r²SCAN+rVV10 predicts that C18H48Si4Sn in R3, No. 146 has a stiffness coefficient c11 of 15.2 GPa, a stiffness coefficient c12 of 6.9 GPa, a stiffness coefficient c13 of 4.9 GPa, a stiffness coefficient c33 of 21.9 GPa, a stiffness coefficient c44 of 4.7 GPa and a stiffness coefficient c14 of 1.8 GPa.
r²SCAN+U gives PdCrF6 in P-1 a stiffness coefficient c44 of 54.8 GPa, a stiffness coefficient c55 of 51.5 GPa, a stiffness coefficient c66 of 34.6 GPa, a stiffness coefficient c14 of 25.3 GPa, a stiffness coefficient c15 of -6.0 GPa and a stiffness coefficient c16 of 4.8 GPa.
r2SCAN meta-GGA gives intermetallic Pd3Cu2Ga4 in C2/m, No. 12 a stiffness coefficient c44 of 45.1 GPa, a stiffness coefficient c55 of 23.1 GPa, a stiffness coefficient c66 of 43.1 GPa, a stiffness coefficient c15 of -7.1 GPa, a stiffness coefficient c25 of 3.7 GPa and a stiffness coefficient c35 of -4.4 GPa.
r²SCAN+rVV10 gives TbFe(CN)6·4H2O in Cmcm, No. 63 a stiffness coefficient c44 of 21.3 GPa, a stiffness coefficient c55 of 11.0 GPa and a stiffness coefficient c66 of 9.5 GPa.
r²SCAN+U predicts that Na2NiV2O4F6·2H2O in P21/c has a stiffness coefficient c44 of 33.5 GPa, a stiffness coefficient c55 of 17.6 GPa, a stiffness coefficient c66 of 32.2 GPa, a stiffness coefficient c15 of 7.1 GPa, a stiffness coefficient c25 of 1.1 GPa and a stiffness coefficient c35 of 3.4 GPa.
r2SCAN meta-GGA gives intermetallic MoCoIr2 in Cmcm, No. 63 a stiffness coefficient c44 of 125 GPa, a stiffness coefficient c55 of 135 GPa and a stiffness coefficient c66 of 137 GPa.
r2SCAN meta-GGA gives intermetallic Ba3CaMg2 in P4/mmm, No. 123 a stiffness coefficient c11 of 23.0 GPa, a stiffness coefficient c12 of 8.5 GPa, a stiffness coefficient c13 of 11.8 GPa, a stiffness coefficient c33 of 19.3 GPa, a stiffness coefficient c44 of 15.1 GPa and a stiffness coefficient c66 of 12.9 GPa.
r2SCAN meta-GGA predicts that ZnP3 (zinc phosphide) in Pmmn, No. 59 has a stiffness coefficient c44 of 63.7 GPa, a stiffness coefficient c55 of 58.5 GPa and a stiffness coefficient c66 of 47.7 GPa.